DFT results

- HfPbSc2O6 (R-3), at 3 GPa: PBE volume 14.1 Å^3/atom
- MoWHf2N4 (C2/m), uniaxially strained by +1.2% along [010]: PBEsol volume 10.7 Å^3/atom